PdNi4Cu4 (#139)
functional: DFT-r2SCAN
net spin moment: 0.24 μ_B/atom

Pt2SnBi (#59)
functional: PET-OMAD-S (machine-learned potential)
lowest Γ-point phonon frequency excluding acoustic modes (imaginary reported as negative): 46.27 cm-1

Sr3Cu2Fe2As4 (P-3m1), neutral Fe-on-Cu antisite, 33-atom cell
functional: BEEF-vdW
near-Fermi-level density of states (DOS, window half-width ≈ 0.4 eV): 0.597 states/eV per atom
spin polarization around the Fermi energy: -40.46 %
cell spin magnetic moment: 20.16 μ_B
largest atomic spin magnetic moment: 2.731 μ_B

InGaAl2P4 (#160), neutral Al vacancy defect (Vac_Al) (site 2 of 2), 32-atom cell, chemical potentials of the pure elements
functional: DFT-r2SCAN
energy of formation: 5.18 eV

Zn25Cd2 (#1), pair in the middle configuration
functional: CHGNet 0.3.0 (machine-learned potential)
remark: doubtful: the cells may differ in a second way, such as a distortion that only some of them made, so their differences needn't come from the stated change
binding energy E_b of the defect pair (negative for attraction): -0.034 eV

Eu2Se3S (#44)
functional: DFT-PBEsol
computed energy gap: 0.00 eV

NbO (Pm-3m), Li substituting for Nb, 16.7% Li
functional: LDA (VWN)
near-Fermi-level density of states (DOS, window half-width ≈ 0.4 eV): 0.408 states/eV per atom

CuAl2AsSe2 (#119)
functional: PET-OMat-S (machine-learned potential)
lowest Γ-point phonon frequency excluding acoustic modes (imaginary reported as negative): 65.54 cm-1